Computed values

the (11-20) CSi2 surface in P3m1 (4.8 Å thin film) was studied in non-SCC DFTB (tight binding), where its surface energy γ equals 1.52 J m-2.
the (100) NbTiO4 surface in Cmmm (13.4 Å thin film) was studied in GGA-PBEsol (remark: doubtful: it includes the strain energy of another functional's geometry), where its surface energy γ equals 0.87 J m-2.
the (100) BiCuSeO surface in P4/nmm (7.9 Å thin film) was studied in r²SCAN (remark: doubtful: it includes the strain energy of another functional's geometry), where its surface energy γ equals 0.48 J m-2.
the (110) aluminum antimonide surface in F-43m (8.7 Å thin film) was studied in GGA-PBEsol, where its surface energy γ equals 0.63 J m-2.
the (0001) dhcp lanthanum surface (21.2 Å thin film) was studied in revPBE (remark: doubtful: it includes the strain energy of another functional's geometry), where its surface energy γ equals 0.62 J m-2.
Within PET-OMat-S (machine-learned potential), the (110) Li2PdAl surface in F-43m (8.6 Å thin film) is found to have a surface energy γ of 0.90 J m-2.
The (100) surface of Au3In in I4/mmm (4.1 Å film) was studied in GGA-PBEsol, where its surface energy γ equals 0.95 J m-2.
The (110) surface of Co2Pd in I4/mmm (7.4 Å film) was studied in MEAM (force field), where its surface energy γ equals 2.14 J m-2.
the (100) W2MoSi6 surface in Fmmm (4.5 Å thin film) was studied in WC (remark: doubtful: it includes the strain energy of another functional's geometry), where its surface energy γ equals 2.53 J m-2.
Within r²SCAN, the (100) TiVCo2Si2 surface in Pmn21 (5.4 Å thin film) is found to have a surface energy γ of 2.92 J m-2.
Within vdW-DF-cx, the (110) surface of Al in Fm-3m (11.4 Å film) is found to have a surface energy γ of 1.27 J m-2. In the lab, Al (fcc, Fm-3m) shows a mean surface energy of 1.1 J/m².
Within GGA-PBEsol, the (11-20) 2H-copper indium oxide surface (5.0 Å thin film) is found to have a surface energy γ of 0.98 J m-2.
Within PET-OMat-S (machine-learned potential), the (010) ordered Hf0.4Zr0.2Ti0.4N surface in Imm2 (6.6 Å thin film) is found to have a surface energy γ of 1.08 J m-2.
Within GGA-PBEsol, the (001) NaSb surface in P21/c (5.5 Å thin film) is found to have a surface energy γ of 0.23 J m-2.
Within GGA-PBE, the (100) ordered SrHf0.5Ti0.5O3 surface in I4/m (5.6 Å thin film) (remark: doubtful: it includes the strain energy of another functional's geometry) is found to have a surface energy γ of 0.97 J m-2.
the (11-20) silicon carbide surface in P63/mmc (8.6 Å thin film) was studied in revPBE (remark: doubtful: it includes the strain energy of another functional's geometry), where its surface energy γ equals 2.65 J m-2. As measured, SiC (phase not stated) has a mean surface energy of 2.8 J/m² (ceramic).
Within PET-MAD-S 1.6 (machine-learned potential), the (11-20) TiRh surface in P-6m2 (8.6 Å thin film) is found to have a surface energy γ of 2.16 J m-2.
Within MACE-MPA-0 (machine-learned potential), the (110) surface of FeNiS4 in P2/m (5.4 Å film) is found to have a surface energy γ of 0.31 J m-2.
the (11-20) Ga2SiTe surface in P3m1 (8.3 Å thin film) was studied in GGA-PBEsol (remark: doubtful: it includes the strain energy of another functional's geometry), where its surface energy γ equals 0.53 J m-2.
the (010) Zn3STe2 surface in Cm (6.3 Å thin film) was studied in PET-MAD-S 1.6 (machine-learned potential), where its surface energy γ equals 0.39 J m-2.
The (100) surface of Cd3SSe2 in I-4m2 (8.6 Å film) was studied in GGA-PBEsol (remark: doubtful: it includes the strain energy of another functional's geometry), where its surface energy γ equals 0.35 J m-2.
Within r²SCAN, the (001) FeSi-type cobalt monosilicide surface (8.8 Å thin film) (remark: doubtful: it includes the strain energy of another functional's geometry) is found to have a surface energy γ of 2.08 J m-2.
the (111) L12 TaCo3 surface (6.2 Å thin film) was studied in MACE-MPA-0 (machine-learned potential), where its surface energy γ equals 2.57 J m-2.
the (100) β-InGaO3 surface (19.0 Å thin film) was studied in GGA-PBE (remark: doubtful: it includes the strain energy of another functional's geometry), where its surface energy γ equals 0.37 J m-2.
Within SevenNet-0 (machine-learned potential), the (10-11) BaCd2P2 surface in P-3m1 (3.4 Å thin film) is found to have a surface energy γ of 0.38 J m-2.
the (110) MnCoPdNi surface in Pmm2 (6.4 Å thin film) was studied in revPBE (remark: doubtful: it includes the strain energy of another functional's geometry), where its surface energy γ equals 1.61 J m-2.
Within SevenNet-0 (machine-learned potential), the (100) LaIrSi3 surface in I4mm (4.3 Å thin film) is found to have a surface energy γ of 1.04 J m-2.
Within GGA-PBEsol, the (100) surface of α-CsHF2 in I4/mcm (9.2 Å film) is found to have a surface energy γ of 0.16 J m-2.
Within MACE-MPA-0 (machine-learned potential), the (100) zirconium diselenide surface in P21/c (12.8 Å thin film) is found to have a surface energy γ of 0.32 J m-2.
The (100) surface of Cu3In2AlO6 in C2/m (14.1 Å film) was studied in MACE-MPA-0 (machine-learned potential), where its surface energy γ equals 1.58 J m-2.
the (001) germanium dioxide surface in P43212 (5.5 Å thin film) was studied in GGA-PBE, where its surface energy γ equals 1.43 J m-2.
Within LDA, the (001) cobalt antimony sulfide surface in P213 (5.8 Å thin film) (remark: doubtful: it includes the strain energy of another functional's geometry) is found to have a surface energy γ of 1.16 J m-2.